[HSE06@PBE] Ga6Te3Se2S, two-dimensional crystal, under an in-plane biaxial strain of +1% (remark: doubtful): VBM depth below vacuum = 6.05 eV
[r2SCAN] lead monoxide, two-dimensional crystal, under an in-plane biaxial strain of +1%: VBM depth below vacuum = 4.78 eV
[HSE06] ZrSSe, sheet (remark: doubtful): VBM depth below vacuum = 6.41 eV
[PBE+D3] Sb2SSeI2, two-dimensional crystal: VBM depth below vacuum = 6.05 eV
[PBE] GeSe, sheet: VBM depth below vacuum = 4.53 eV
[HSE03] HfSe2, sheet: VBM depth below vacuum = 6.00 eV
[HSE06] ordered In0.5Ga0.5S, two-dimensional crystal: VBM depth below vacuum = 6.85 eV
[PBE] Al2S2Se, two-dimensional crystal: VBM depth below vacuum = 4.03 eV
[PBE] ordered W0.5Mo0.5Te2, two-dimensional crystal: VBM depth below vacuum = 4.70 eV
[PBE] ordered W0.5Mo0.5Se2, two-dimensional crystal: VBM depth below vacuum = 5.21 eV
[PBEsol] germanium(II) sulfide, two-dimensional crystal: VBM depth below vacuum = 5.10 eV
[r2SCAN] BiIn3Se3Te3, two-dimensional crystal (remark: doubtful): VBM depth below vacuum = 5.80 eV
[PBEsol] HgSbSe2S, two-dimensional crystal: VBM depth below vacuum = 5.82 eV
[LDA] boron monoarsenide, two-dimensional crystal: VBM depth below vacuum = 5.11 eV
[PBEsol] In2GaSe3, two-dimensional crystal: VBM depth below vacuum = 5.86 eV
[PBEsol] GaSbSe2Te, two-dimensional crystal, under an in-plane biaxial strain of +1.5% (remark: doubtful): VBM depth below vacuum = 5.42 eV
[HSE06] antimony(III) selenide, two-dimensional crystal, under an in-plane biaxial strain of +1%: VBM depth below vacuum = 5.62 eV
[PBE+U] cupric fluoride, two-dimensional crystal: VBM depth below vacuum = 8.76 eV
[RPBE] MnBi2Te4, sheet: VBM depth below vacuum = 4.71 eV
[PBE] GaSe, sheet, -0.5% uniaxial strain along a shortest lattice vector: VBM depth below vacuum = 5.81 eV
[LDA] ScBiSb2Se2Te4, two-dimensional crystal (remark: doubtful): VBM depth below vacuum = 5.69 eV
[PBE] cadmium(II) bromide, two-dimensional crystal: VBM depth below vacuum = 7.29 eV
[HSE06] InSbS3, two-dimensional crystal, keeping the BiSbS3 lattice (remark: doubtful): VBM depth below vacuum = 6.70 eV
[PBE] molybdenum(IV) oxide, two-dimensional crystal: VBM depth below vacuum = 6.84 eV